Simulation summary

Ni21InB20 (space group Pm-3m)
functional: DFT-r2SCAN
interband ε2 (3 eV): 10
interband ε2 (5 eV): 8.5

CaPd6Bi2 (space group P-3m1)
functional: DFT-r2SCAN
interband ε2 (3 eV): 10
interband ε2 (5 eV): 6.3

Hf3CBi (space group Cmcm)
functional: DFT-r2SCAN
interband ε2 (3 eV): 10
interband ε2 (5 eV): 12

FePd4Cu4 (space group I4/mmm)
functional: DFT-r2SCAN
interband ε2 (3 eV): 10
interband ε2 (5 eV): 4.9

Sr4Pt2Zn3 (space group C2/m)
functional: DFT-r2SCAN
interband ε2 (0.5 eV): 56
interband ε2 (0.75 eV): 40
interband ε2 (1 eV): 32
interband ε2 (1.25 eV): 24
interband ε2 (1.5 eV): 19
interband ε2 (2 eV): 11

Y3Ni2Al7 (space group R-3m)
functional: DFT-r2SCAN
interband ε2 (0.5 eV): 57
interband ε2 (0.75 eV): 28
interband ε2 (1 eV): 20
interband ε2 (1.25 eV): 18
interband ε2 (1.5 eV): 18
interband ε2 (2 eV): 22

Sc4CoGe8 (space group Pmm2)
functional: DFT-r2SCAN
interband ε2 (0.5 eV): 90
interband ε2 (0.75 eV): 55
interband ε2 (1 eV): 39
interband ε2 (1.25 eV): 26
interband ε2 (1.5 eV): 20
interband ε2 (2 eV): 20

3R-NbSe2 (space group R3m)
functional: r²SCAN+rVV10
interband ε2 (3 eV): 9.2
interband ε2 (5 eV): 13

Sc3ZnO (space group Cmcm)
functional: DFT-r2SCAN
interband ε2 (3 eV): 8.2
interband ε2 (5 eV): 5.2

CaSc4In5 (space group P4/mmm)
functional: DFT-r2SCAN
interband ε2 (3 eV): 12
interband ε2 (5 eV): 9.7

Pd2Zn13 (space group C2/m)
functional: DFT-r2SCAN
interband ε2 (0.5 eV): 107
interband ε2 (0.75 eV): 68
interband ε2 (1 eV): 48
interband ε2 (1.25 eV): 39
interband ε2 (1.5 eV): 35
interband ε2 (2 eV): 23

La2NiRh3 (space group R-3m)
functional: DFT-r2SCAN
interband ε2 (0.5 eV): 59
interband ε2 (0.75 eV): 54
interband ε2 (1 eV): 41
interband ε2 (1.25 eV): 42
interband ε2 (1.5 eV): 40
interband ε2 (2 eV): 23

ZrNi4Ga2Al (space group R-3m)
functional: DFT-r2SCAN
interband ε2 (0.5 eV): 112
interband ε2 (0.75 eV): 42
interband ε2 (1 eV): 29
interband ε2 (1.25 eV): 17
interband ε2 (1.5 eV): 13
interband ε2 (2 eV): 15

Yb3TlN (space group Pm-3m)
functional: DFT-r2SCAN
interband ε2 (3 eV): 13
interband ε2 (5 eV): 5.8

Mg2Pd3Al5 (space group Cmc2_1)
functional: DFT-r2SCAN
interband ε2 (0.5 eV): 107
interband ε2 (0.75 eV): 65
interband ε2 (1 eV): 42
interband ε2 (1.25 eV): 38
interband ε2 (1.5 eV): 29
interband ε2 (2 eV): 22

Y2Ru3Si (space group P6_3/mmc)
functional: DFT-r2SCAN
interband ε2 (3 eV): 15
interband ε2 (5 eV): 7.7

Ni2FeO4 (space group Fd-3m)
functional: r²SCAN+U
interband ε2 (0.5 eV): 19
interband ε2 (0.75 eV): 15
interband ε2 (1 eV): 3.7
interband ε2 (1.25 eV): 0.93
interband ε2 (1.5 eV): 0.17
interband ε2 (2 eV): 2.0

Co2ZnAl (space group P4/mmm)
functional: DFT-r2SCAN
interband ε2 (0.5 eV): 21
interband ε2 (0.75 eV): 20
interband ε2 (1 eV): 19
interband ε2 (1.25 eV): 21
interband ε2 (1.5 eV): 24
interband ε2 (2 eV): 15

Au4Sn (space group C2/m)
functional: DFT-r2SCAN
interband ε2 (0.5 eV): 55
interband ε2 (0.75 eV): 63
interband ε2 (1 eV): 62
interband ε2 (1.25 eV): 47
interband ε2 (1.5 eV): 36
interband ε2 (2 eV): 17

Y6Ru2Cu (space group Immm)
functional: DFT-r2SCAN
interband ε2 (3 eV): 13
interband ε2 (5 eV): 5.5

Y2NiIr3Ga4 (space group P-4m2)
functional: DFT-r2SCAN
interband ε2 (3 eV): 13
interband ε2 (5 eV): 7.5

Ca4Pd2AgAu (space group R-3m)
functional: DFT-r2SCAN
interband ε2 (3 eV): 5.6
interband ε2 (5 eV): 5.0

ordered Ba0.5Ca0.5Au (space group P4/mmm)
functional: DFT-r2SCAN
interband ε2 (3 eV): 9.8
interband ε2 (5 eV): 4.9

HfNiZn5 (space group P4/mmm)
functional: DFT-r2SCAN
interband ε2 (0.5 eV): 53
interband ε2 (0.75 eV): 42
interband ε2 (1 eV): 29
interband ε2 (1.25 eV): 24
interband ε2 (1.5 eV): 22
interband ε2 (2 eV): 13

ZrZnIn2 (space group P4/mmm)
functional: DFT-r2SCAN
interband ε2 (0.5 eV): 7.0
interband ε2 (0.75 eV): 12
interband ε2 (1 eV): 12
interband ε2 (1.25 eV): 13
interband ε2 (1.5 eV): 13
interband ε2 (2 eV): 29

La2RuCuZn (space group P2_1/m)
functional: DFT-r2SCAN
interband ε2 (0.5 eV): 66
interband ε2 (0.75 eV): 56
interband ε2 (1 eV): 44
interband ε2 (1.25 eV): 34
interband ε2 (1.5 eV): 28
interband ε2 (2 eV): 25

Ni2PtSb6 (space group P-31m)
functional: DFT-r2SCAN
interband ε2 (3 eV): 17
interband ε2 (5 eV): 7.0

VW2Mo3 (space group Cmmm)
functional: DFT-r2SCAN
interband ε2 (3 eV): 23
interband ε2 (5 eV): 22

BaMgPtGe2 (space group I-4m2)
functional: DFT-r2SCAN
interband ε2 (0.5 eV): 43
interband ε2 (0.75 eV): 25
interband ε2 (1 eV): 14
interband ε2 (1.25 eV): 9.2
interband ε2 (1.5 eV): 7.8
interband ε2 (2 eV): 16

Mg10AuBi4 (space group I4/m)
functional: r²SCAN+rVV10
interband ε2 (0.5 eV): 5.4
interband ε2 (0.75 eV): 1.9
interband ε2 (1 eV): 1.7
interband ε2 (1.25 eV): 5.6
interband ε2 (1.5 eV): 15
interband ε2 (2 eV): 20

Zr6As2N (space group C2/m)
functional: DFT-r2SCAN
interband ε2 (0.5 eV): 52
interband ε2 (0.75 eV): 36
interband ε2 (1 eV): 24
interband ε2 (1.25 eV): 24
interband ε2 (1.5 eV): 21
interband ε2 (2 eV): 22

CsCl-type IrAl
functional: DFT-r2SCAN
interband ε2 (0.5 eV): 17
interband ε2 (0.75 eV): 29
interband ε2 (1 eV): 29
interband ε2 (1.25 eV): 24
interband ε2 (1.5 eV): 20
interband ε2 (2 eV): 14